Simulation summary

hybrid DFT (HSE06) predicts that a substitutional Nb impurity at the Hf site next to an O-site vacancy in monoclinic hafnium oxide (P21/c) (charge -3, spin 1, on the O site with 3 Hf at a mean 2.08 Å, about C1 symmetry, nucleus: Hf with 6 O at 2.06 to 2.36 Å, 2.87 Å from the atom with the most spin) (remark: hardly checked against measurements for such a metal; the ground state is unsure; the isotropic part lacks core polarization) has a ¹⁷⁷Hf isotropic hyperfine parameter a_iso of -3.96 MHz and a ¹⁷⁷Hf dipolar HFC A_dip (A∥ = A_iso + 2A_dip) of 1.61 MHz.

rev-vdW-DF2 gives the band of the symmetric C-H stretch of CH3 bonded to Si (3 modes per cell) at the reacting site before the step O-SiMe3* + ZnEt2 → O-ZnEt* + SiMe3Et (earlier: SiMe3(NMe2) binds at O-H and loses NMe2 as HNMe2) on hydroxylated α-cristobalite SiO2(101) (single silanols, 4.9 OH/nm²) (cell covering 1.6 square nanometres) (remark: not checked against measurements) an integrated IR absorption intensity per cell, polarised along the surface normal of 2.5 km/mol.